{"formula": "rhombohedral Ca4 In2 Mg1 Zn1", "sg": "R-3m", "xc": "r²SCAN", "nearest-neighbour Ca–Zn distance [angstrom]": 3.16, "nearest-neighbour Ca–In distance [angstrom]": 3.22, "nearest-neighbour Ca–Mg distance [angstrom]": 3.35}
{"formula": "monoclinic Nd3 O8 Se2 Ti3", "sg": "P21/m", "xc": "r2SCAN+U", "nearest-neighbour Ti–O distance [angstrom]": 1.79, "nearest-neighbour Nd–O distance [angstrom]": 2.33, "nearest-neighbour Ti–Se distance [angstrom]": 3.01, "nearest-neighbour Nd–Se distance [angstrom]": 3.03}
{"formula": "monoclinic Cu1 Si4 Ti4", "sg": "C2/m", "xc": "r²SCAN", "nearest-neighbour Cu–Si distance [angstrom]": 2.30, "Si–Si nearest-neighbor distance [angstrom]": 2.35, "nearest-neighbour Ti–Si distance [angstrom]": 2.53}
{"formula": "monoclinic Ac1 Ce1 Rb2 Te4", "sg": "P2/m", "xc": "r2SCAN+rVV10", "nearest-neighbour Ce–Te distance [angstrom]": 3.23, "nearest-neighbour Ac–Te distance [angstrom]": 3.32, "nearest-neighbour Rb–Te distance [angstrom]": 3.63}